Simulation summary

According to PBEsol, Ru₃Ir₂NiCu₂ [C222, orthorhombic] has a calculated density of 14.17 g cm⁻³, a mean nearest-neighbor separation of 2.597 Å, a unit-cell parameter a of 5.203 Å, a cell length b of 7.561 Å, a unit cell dimension c of 5.202 Å and an average Ir-site bond length (12 nearest neighbors) of 2.626 Å. According to PBEsol, CdMg₄O₅ [I4̄m2, tetragonal] (ε_biax = +1.6% in the (001) plane) has an average electron effective mass of 0.33 m0. At the r²SCAN level, Y₂GeHfO₇ [Cm, monoclinic] shows an average electron effective mass of 0.48 m0. According to LDA, NbMo₃S₃Se₂Te₃ [Pm, monoclinic] (ε_[100] = +0.75%, uniaxial) (remark: doubtful) has a mean density of states in a window of roughly ±0.4 eV centred on EF of 0.290 states/eV per atom. At the LDA level, Ti₄In₂CO [P3̄m1, trigonal] shows a computed energy band gap of 0.0 eV. According to rigid-ion Morse (force field), SnGeSi₂O₈ [C2, monoclinic] (ε_biax = -3% in the (001) plane) has a volume per atom of 18 A^3/atom. At the PBEsol level, Mg₆ZnS₇ [R3̄m, rhombohedral] shows a lowest optical phonon frequency at Γ (imaginary shown as negative) of 61.50 cm-1. At the SCAN level, a nanosheet of WMoS₂Te₂ (+1% in-plane biaxial strain) shows an ionisation energy of 5.3 eV. According to PET-OMAD-S (machine-learned potential), IrPd₂Au₃ [C2/m, monoclinic] (ε_biax = -2.4% in the (100) plane) has a volume per atom of 15 A^3/atom. According to PBE, CaCdO₂ [P4/mmm, tetragonal] (ε_biax = +3.6% in the (001) plane) has a volume per atom of 14 A^3/atom. According to r2SCAN+D3(BJ)-ATM, SrHgPBr [Pmm2, orthorhombic] has a lowest optical phonon frequency at Γ (imaginary shown as negative) of 39.82 cm-1. At the r²SCAN level, Zn₃Bi₂ [Pn3̄m, cubic] (external pressure of 6 GPa) (remark: doubtful) shows a mean density of states in a window of roughly ±0.2 eV centred on EF of 0.216 states/eV per atom. At the PBE level, Ca₃AsSb [Pmm2, orthorhombic] shows a lowest optical phonon frequency at Γ (imaginary shown as negative) of 68.37 cm-1. At the PET-OMAD-S (machine-learned potential) level, TiVSi₄ [F222, orthorhombic] (ε_biax = +2% in the (100) plane) shows a strain energy Es of 11.36 meV/atom and a mean in-plane stress σ∥ (positive = tensile) of 6.734 GPa. According to PBEsol, ScAlO₃ [P3m1, trigonal] (external pressure of 10 GPa) has a lowest optical phonon frequency at Γ (imaginary shown as negative) of 159.7 cm-1. At the PET-MAD-S 1.6 (machine-learned potential) level, t-LaNbO₄ (external pressure of 9 GPa) shows a lowest optical phonon frequency at Γ (imaginary shown as negative) of 67.68 cm-1.